Simulation summary

## bare RuAl(110), surface Ru atom (bonded to H, 6 Al and 4 Ru; level with the adsorbate-free surface's top heavy atom; one of 2 alike) beside reacted AsH3 (split into AsH (on Al and Ru) and 2 × H (on Ru)), coverage 1.00 per nm²
PBEsol ΔSCF on r2SCAN+rVV10 geometries results
remark: its lab check passed, but had no case like this; its calibration, in a metal, may not carry over; other products may be lower
Ru 3d5/2 core-level binding energy (CLBE, Fermi-level reference, aligned to one measured peak): 278.65 eV

## bare (0001)-oriented ruthenium surface, surface Ru atom (bonded to 9 Ru, and to N and Si of the adsorbate; level with the adsorbate-free surface's top heavy atom) beside reacted SiH3(NEt2) (split into C4H10NSi (on Ru) and 3 × H (on Ru)), coverage 0.99 per nm²
PBEsol ΔSCF on r2SCAN+rVV10 geometries results
remark: its lab check passed, but had no case like this; other products may be lower
Ru 3d5/2 core-level binding energy (CLBE, Fermi-level reference, aligned to one measured peak): 279.87 eV
ruthenium 3d5/2 core-electron binding energy shift (ΔCEBE) from the same level in the substrate: -0.12 eV

## Mo(110)-(2×1) with 0.5 ML of O in threefold hollow sites, Ru atom (bonded to 7 C) of intact adsorbed tricarbonyl(1,3-cyclohexadiene)ruthenium, coverage 0.89 per nm²
PBEsol ΔSCF on r2SCAN+rVV10 geometries results
remark: its lab check passed, but had no case like this; its calibration, in a metal, may not carry over; at best metastable, as a reacted form is lower; less sure for a transition metal in a compound
Ru 3d5/2 core-level binding energy (CLBE, Fermi-level reference, aligned to one measured peak): 280.60 eV

## amorphous SiO₂ surface with OH at an areal density of 4.1 nm⁻², Ru atom (in a molecule with no bond to the surface; bonded to 7 C) of intact adsorbed tricarbonyl(1,3-cyclohexadiene)ruthenium, coverage 0.69 per nm²
HSE06 ΔSCF on r2SCAN+rVV10 geometries results
remark: its lab check passed, but had no case like this; one small patch, and a learned potential made the glass; the surface is metastable, as it has a lower form; its calibration, in a metal, may not carry over; less sure for a transition metal in a compound
ruthenium 3d5/2 ionisation energy referred to the adsorbate-free surface's vacuum level after calibration against a single measured line: 286.97 eV